First-principles data

An In atom (bonded to 5 O; 3.37 Å from the defect) at an O vacancy holding two H (charge +2; as one H on metal and a hydroxyl; the missing O was bonded to 2 In and 2 Zn; nearest metals In at 2.0 Å, In at 2.2 Å, Zn at 2.2 Å, Zn at 2.3 Å and Ga at 3.4 Å) in amorphous InGaZnO4 of low density (5.24 g/cm³) was studied in HSE06 on r2SCAN geometries (remark: such values missed their lab check, which had only other elements; a learned potential made the glass), where its ¹¹⁵In NQCC (C_Q) equals -243 MHz. An In atom (bonded to 6 O; 2.73 Å from the defect) at interstitial H (charge +1; as a hydroxyl; nearest metals Ga at 2.4 Å, Ga at 2.7 Å, In at 2.7 Å, Zn at 2.8 Å and Ga at 2.9 Å) in a-InGaZnO (In:Ga:Zn = 2:3:1) was studied in r²SCAN (remark: such values missed their lab check, which had only other elements; a learned potential made the glass), where its ¹¹⁵In NQCC (C_Q) equals 152 MHz and its asymmetry ηQ of the quadrupole coupling tensor equals 0.13.